Simulation summary

r²SCAN+rVV10 gives Ba2TiS4 (space group I4/mmm) a formation energy from the elements of -2.1 eV atom⁻¹. DFT (r2SCAN) gives Ba9Ga4 (space group I4/m) a formation energy from the elements of -0.3 eV atom⁻¹. DFT (r2SCAN) gives Ca2Pt3AuAl4 (space group P-4m2) a formation energy from the elements of -1.0 eV atom⁻¹. DFT (r2SCAN) gives CsTlSiF6 (space group P312) a formation energy from the elements of -3.1 eV atom⁻¹. DFT (r2SCAN) gives CaPd4In3 (space group P4/mmm) a formation energy from the elements of -0.6 eV atom⁻¹. DFT (r2SCAN) predicts that MnRh2Al3 (space group P4/mmm) has a formation energy from the elements of -0.9 eV atom⁻¹. DFT (r2SCAN) gives La2NiPtSi4 (space group Amm2) a formation energy from the elements of -0.9 eV atom⁻¹. r²SCAN+rVV10 predicts that Cs2GeTeS2 (space group C2/m) has a formation energy from the elements of -1.0 eV atom⁻¹. DFT (r2SCAN) gives CaScAgAu (space group F-43m) a formation energy from the elements of -0.5 eV atom⁻¹. DFT (r2SCAN) gives Au4Zn3Ga (space group I4/mmm) a formation energy from the elements of -0.2 eV atom⁻¹. DFT (r2SCAN) gives K3AcOs2O9 (space group P-3m1) a formation energy from the elements of -1.8 eV atom⁻¹. DFT (r2SCAN) gives RhPdAl4 (space group C2/m) a formation energy from the elements of -0.7 eV atom⁻¹. DFT (r2SCAN) gives ZnSnF6 (space group P-31c) a formation energy from the elements of -2.7 eV atom⁻¹. r²SCAN+rVV10 predicts that Tl3Br7F (space group Cm) has a formation energy from the elements of -0.7 eV atom⁻¹. r²SCAN+rVV10 gives RbNiSnS3 (space group P21/m) a formation energy from the elements of -0.8 eV atom⁻¹. DFT (r2SCAN) gives HgIn2F2 (space group I4/mmm) a formation energy from the elements of -1.5 eV atom⁻¹. r²SCAN+U predicts that RbKCuF4 (space group Cmcm) has a formation energy from the elements of -2.6 eV atom⁻¹. DFT (r2SCAN) predicts that Ca8InGa2 (space group C2/m) has a formation energy from the elements of -0.4 eV atom⁻¹. r²SCAN+rVV10 predicts that Tl2US2F2 (space group C2/m) has a formation energy from the elements of -1.9 eV atom⁻¹. DFT (r2SCAN) gives Sm3CoGaS7 (space group P63) a formation energy from the elements of -1.8 eV atom⁻¹. r²SCAN+rVV10 predicts that Ba2PF (space group P3m1) has a formation energy from the elements of -2.3 eV atom⁻¹. DFT (r2SCAN) gives Ni5Zn6 (space group Immm) a formation energy from the elements of -0.2 eV atom⁻¹. DFT (r2SCAN) predicts that Na3PaO4 (space group Fmmm) has a formation energy from the elements of -2.7 eV atom⁻¹. r²SCAN+rVV10 gives C17H12BrFN2O2 (space group P-1) a formation energy from the elements of -0.2 eV atom⁻¹.